DFT results

Formula & System & Method & Remark & Result \\
\hline
low quartz (silicon dioxide) & B_Si defect, charge +1, spin 1, about C2 symmetry, nucleus: O with 2 Si at 1.59 to 1.63 Å, 2.61 Å from the atom with the most spin, mean of 2 alike & hybrid DFT (HSE06) & a lower, rearranged state exists; HSE06, which gave the structure, may spread the hole too far & Np↑ − Np↓ in the atom's PAW sphere 0.045 electrons \\
subsurface H migration toward the (111) surface of Pt & 2.1 H atoms/nm², from its most stable site up to 2.15 Å deep to that on the surface, no tunneling & r²SCAN+rVV10 + harmonic transition-state theory on rescaled rev-vdW-DF2 geometries and vibrations & - & log10 k (k in s⁻¹) at 200 °C 12.5; log10 k (k in s⁻¹) at 300 °C 12.7; log10 k (k in s⁻¹) at 400 °C 12.8 \\
Cl–Si(100)(2×1) with one Si–Cl bond per dimer atom & surface Si atom (bonded to Cl and 2 Si, and to O of the adsorbate; 1.9 Å below the adsorbate-free surface's top heavy atom) beside reacted butanal (inserted into a surface Si-Si bond), coverage 0.85 per nm² & r²SCAN ΔSCF on r²SCAN+rVV10 geometries & other products may be lower & Si 2p3/2 core-electron binding energy (CEBE) from the adsorbate-free substrate's vacuum level on a scale anchored to one measured line 106.39 eV; Si 2p3/2 binding energy shift relative to the substrate peak 1.47 eV; Si 2p3/2 initial-state shift vs. the substrate line 0.90 eV; Si 2p3/2 final-state shift vs. the substrate line 0.57 eV \\
a 5-atom Rh cluster on bare cubic TaN(100), distorted & lowest heaped or upright form & DFT (PBEsol) & a soft, vacancy-free slab, unlike the real crystal & minimum Rh–Rh distance within the cluster 2.55 angstrom; shortest interatomic distance to N in the surface 1.97 angstrom; Q_Bader of the cluster -1.42 e; net spin magnetization of the cluster by Hirshfeld partitioning 0.0 μ_B; cluster adhesion energy referenced to the unrelaxed gas-phase cluster in its supported shape (positive means bound) 13.07 eV \\
Co on S's site in free-standing monolayer 2H-WS2 & - & hybrid DFT (HSE06) & such sites, shapes and spins missed their lab check & net atomic charge of Co from Bader analysis, charge state -1 0.25 e \\
reaction Ni(dmap)2* → Ni(CH3N(CH3)CH2C(CH3)O)(dmap)* + H* on Si-terminated NiSi2(111) & dmap: 1-dimethylamino-2-propoxide & harmonic transition-state theory on RPBE//rev-vdW-DF2 & only an estimate, as no saddle converged & log10 k_fwd (s⁻¹) at 200 °C 8.4; log10 k_fwd (s⁻¹) at 300 °C 9.4; log10 k_fwd (s⁻¹) at 400 °C 10.1; log10(k_rev/s⁻¹) at 300 °C, per site at unit coverages -0.2; log₁₀ of the surface reaction probability per collision from the gas phase at 300 °C -10.3 \\
electron-impact ion-pair formation from gas-phase ZnFBr giving ZnF⁺ and Br⁻ & - & ωB97M-V//ωB97X-D3(BJ) & not checked against measurements & reaction threshold energy from thermochemistry at 0 K 9.94 eV \\
amorphous HfO2 with 6.7 OH per nm² & reaction C3H9OSi* + H2O → C3H10OSi + OH* at a full inhibitor layer of (dimethylamino)trimethylsilane (bound by SiMe3(NMe2) + H* → SiC3H9* + C2H7N; 2.5 per nm²), 1.19 nm² cell, gas at 10 Pa & transition-state theory on ωB97M-V//r²SCAN+rVV10 & r2SCAN+rVV10 missed its lab check on layers' densities and losses; one patch of a glass that a learned potential made & activation energy of the reaction from the adsorbed state, from the local Arrhenius slope at 250 °C 1.06 eV; log10(k/s⁻¹) from the adsorbed state at 250 °C 2.2; log10 kr (reverse reaction, kr in s⁻¹) at 250 °C 9.5; activation energy from the local Arrhenius slope for gaseous product desorption at 250 °C 0.56 eV; log10 of the desorption rate constant of the gaseous product in s⁻¹ at 250 °C 11.8; log10 of the reaction probability at 250 °C -5.5 \\
S–Kr pair (neutral atoms, isolated) & lowest electronic state found, classical scattering by the repulsive part of the potential, S striking Kr at rest, by laboratory energy & scalar-relativistic r²SCAN & not checked against measurements & nuclear stopping cross section per target atom at a projectile energy of 138 eV 219 eV Å²; nuclear stopping cross section per target atom at a projectile energy of 415 eV 385 eV Å²; nuclear stopping cross section per target atom at a projectile energy of 1383 eV 612 eV Å²; nuclear stopping cross section per target atom at a projectile energy of 4148 eV 870 eV Å² \\
amorphous InGaZnO4 (a-InGaZnO4) & In atom (bonded to 5 O; 2.85 Å from the defect) at interstitial H (charge -1; as a hydroxyl; nearest metals Zn at 2.4 Å, Zn at 2.6 Å, In at 2.8 Å, In at 2.8 Å and In at 2.9 Å) & DFT (r2SCAN) & not checked against measurements; a learned potential made the glass; it may ionize in a larger cell; metals trap two of the electrons, and in HSE06 such forms are almost never as stable as charge +1; without the cell's charged background, about 0.2 eV higher per unit of positive charge; with the core hole its sign may differ & initial-state contribution to the In 1s binding energy shift from the average over In atoms in the defect-free film 0.44 eV; In 1s binding energy shift without final-state effects, relative to the same atom in the absence of the defect 0.37 eV \\
HfO2:Y,Nb (6.25 and 6.25 cat%, respectively) in the monoclinic P21/c phase & clamped to the polar phase's (001) plane at 0% biaxial strain, in its own lowest orientation, one quasi-random Hf28Y2Nb2O64 cell & r²SCAN+rVV10 & - & lattice parameter β of the monoclinic cell 98.6 degrees; volume per cation site 34.20 Å³; average in-plane normal stress, (σ1 + σ2)/2, tension positive -0.7 GPa \\
amorphous Ga2O3 (a-Ga2O3) & Ga atom (with a share of the trapped electrons; neighbours O at 1.87, 1.96 and 2.02 Å; nearest metal Ga at 2.63 Å; 1.26 Å from the defect) at an O vacancy (charge 0; the missing O was bonded to 2 Ga; nearest metals Ga at 1.3 Å, Ga at 1.6 Å, Ga at 3.0 Å, Ga at 3.5 Å and Ga at 3.7 Å) & DFT (r2SCAN) & a learned potential made the glass; includes a lasting rearrangement of the glass & gain ΔNs in sphere-integrated s-state occupation, referenced to the same atom in the defect-free system 0.10 \\